formula & symmetry & method & remark & alloy formation enthalpy from the P31m parent compounds TaNbN and TaNbC [meV atom⁻¹] \\
\hline
Ta₃Nb₃CN₂ & P3, #143 & DFT-PBE & doubtful: it includes the strain energy of another functional's geometry & -23.95 \\